Formula  Symmetry  Case  Theory  Remark  Result
monoclinic-phase HfO2(010) capacitor with Mo(110) electrodes and 5.6 excess O atoms per nm²  -  Mo atom (bonded to 1 Si at 2.47 Å and 12 Mo at 2.62 to 3.15 Å; bonded to the added Si; 2.3 Å into the electrode from the electrode's outer plane) at Si on Mo's site (0.4 Å into the electrode from the electrode's outer plane) in a stack  r2SCAN ΔSCF  atoms' shifts narrowly missed their lab check; one small model of the interface; includes a wider rearrangement of the stack  Mo 3d core-level shift (CLS) referenced to the same atom in the defect-free cell -0.16 eV
molybdenite (moly disulfide)  P63/mmc  Cl_S-N_S associate, 2H polytype, at the measured lattice, charge 0, atom: Mo with 1 N at 2.00 Å, 4 S at 2.40 Å and 1 Cl at 2.52 Å, 2.0 Å from the defect  HSE06 ΔSCF on r2SCAN geometries  such values missed their lab check, which had only other elements  ΔBE(Mo 3d) vs. defect-free bulk 0.29 eV